* the aqueous cleavage of the Si-Br bond of Si(SiH3)3-Br (a cluster model of silicon after a halogen's etch) by water (helped by H3PO4), 3 further explicit waters, etchant at 1 mol/L, associative path: ωB97M-V/SMD//B3LYP-D4 (remark: this method missed its lab check) relative Gibbs energy of the pre-reactive complex (25 °C, separated reactants as zero) 20.6 kJ/mol, free energy of the adduct intermediate relative to the isolated reactants at 25 °C 23.4 kJ/mol, G(TS2) − ΣG(isolated reactants) for Si–Br bond breaking with 2 H transfers at 25 °C 27.7 kJ/mol, Gibbs free energy of the product complex relative to the separated reactants at 25 °C 16.3 kJ/mol
* cleavage of the Si–H bond in the SiH(SiH3)2–H cluster model of silicon by F⁻ in aqueous solution, no further explicit waters, etchant at 1 mol/L: DLPNO-CCSD(T)/CBS//B3LYP-D4 plus ωB97M-V/SMD solvation (remark: this method missed its lab check; with so few waters the separated reactants lie too high, so the etchant seems too reactive) relative Gibbs energy of the pre-reactive complex (25 °C, separated reactants as zero) 16.8 kJ/mol, Gibbs free energy of the product complex relative to the separated reactants at 25 °C 63.9 kJ/mol
* neutral Ga–As bond hydrolysis in Ga(OH)2(H2O)–AsH2 (GaAs cluster model) in water, 6 extra explicit H2O, pure water, hydrolysis reaction: ωB97M-V/C-PCM//B3LYP-D4 (remark: this method missed its lab check; includes the metal's uptake of water; the metal may hold too few waters) relative Gibbs energy of the pre-reactive complex (25 °C, separated reactants as zero) -20.7 kJ/mol, G_rel of the first TS (H transfer) at 25 °C, referenced to the free reactants 74.5 kJ/mol, G_rel of the intermediate (bond retained, no new ligand but H₂O on the metal, T = 25 °C, isolated reactants as zero) 22.2 kJ/mol, Gibbs free energy of the product complex relative to the separated reactants at 25 °C -2.1 kJ/mol
* SiH2(OH)-SnH3 + H2O2 reaction in water (Si–Sn bond oxidation, cluster model of SiGeSn), extra explicit H2O: 3, etchant: 1 mol/L, reaction type: multistep oxidation: PBE0-D3(BJ)/SMD//B3LYP-D4 (remark: this method missed its lab check) relative Gibbs energy of the pre-reactive complex (25 °C, separated reactants as zero) 17.0 kJ/mol, ΔG_TS1 vs. isolated reactants (Si-O forms, Si-Sn breaks, H transfer, 25 °C) 55.9 kJ/mol, ΔG(INT) relative to isolated reactants (bond cleaved, new group on central atom, T = 25 °C) 48.9 kJ/mol, Gibbs energy of the second transition state relative to the separated reactants (Sn-O forms, O-O breaks and H transfer, 25 °C) 73.6 kJ/mol, Gibbs free energy of the product complex relative to the separated reactants at 25 °C -425.4 kJ/mol
* the aqueous cleavage of the Si-Ge bond of SiH2(GeH3)-GeH3 (a cluster model of SiGe) by NH3, 3 further explicit waters, etchant at 1 mol/L, direct path with no adduct: ωB97M-V/SMD//B3LYP-D4 (remark: this method missed its lab check) relative Gibbs energy of the pre-reactive complex (25 °C, separated reactants as zero) 27.6 kJ/mol, ΔG(INT) relative to isolated reactants (bond cleaved, new group on central atom, T = 25 °C) 110.0 kJ/mol, free energy of the hydrogen-transfer transition state TS2 with respect to the isolated reactants at 25 °C 124.9 kJ/mol, Gibbs free energy of the product complex relative to the separated reactants at 25 °C -10.1 kJ/mol
* the aqueous cleavage of the Sn-O bond of Sn(OH)3-OZn(OH)(H2O)2 (a cluster model of an oxide of In, Ga, Zn or Sn, such as IGZO or ITO) by oxalic acid, 3 further explicit waters, etchant at 1 mol/L: LC-ωPBE-D3(BJ)/SMD//B3LYP-D4 (remark: this method missed its lab check; includes the metal's uptake of water; the metal may hold too few waters; forms with a further bridge, which can be much lower, were left out) relative Gibbs energy of the pre-reactive complex (25 °C, separated reactants as zero) -64.5 kJ/mol, Gibbs free energy of the product complex relative to the separated reactants at 25 °C -134.7 kJ/mol
* rupture of the Ge–H bond in GeH(GeH3)2-H (a cluster representing germanium) on reaction with OH⁻ in aqueous medium, 6 additional explicit water molecules, 1 M etchant, direct pathway without adduct formation: ωB97M-V/SMD//B3LYP-D4 (remark: this method missed its lab check) relative Gibbs energy of the pre-reactive complex (25 °C, separated reactants as zero) 29.0 kJ/mol, ΔG(INT) relative to isolated reactants (bond cleaved, new group on central atom, T = 25 °C) 113.0 kJ/mol, free energy of the hydrogen-transfer transition state TS2 with respect to the isolated reactants at 25 °C 117.0 kJ/mol, Gibbs free energy of the product complex relative to the separated reactants at 25 °C 24.4 kJ/mol
* Ge(GeH3)(SiH3)(OH)-SiH3 + H2O2 reaction in water (Ge–Si bond oxidation, cluster model of SiGe), extra explicit H2O: 3, etchant: 1 mol/L, reaction type: multistep oxidation: LC-ωPBE-D3(BJ)/SMD//B3LYP-D4 (remark: this method missed its lab check) relative Gibbs energy of the pre-reactive complex (25 °C, separated reactants as zero) 18.5 kJ/mol, ΔG_TS1 vs. isolated reactants (Si–O bond making plus 2 H transfers, T = 25 °C) 89.8 kJ/mol, IM1 Gibbs energy minus the sum of the isolated reactant Gibbs energies (bond unbroken, T = 25 °C) 68.3 kJ/mol, ΔG(separated reactants → intermediate 2) at 25 °C (bond cleavage with no replacement) 73.4 kJ/mol, Gibbs energy of the third transition state relative to the separated reactants (Ge-O forms and O-O breaks, 25 °C) 115.6 kJ/mol, Gibbs free energy of the product complex relative to the separated reactants at 25 °C -420.3 kJ/mol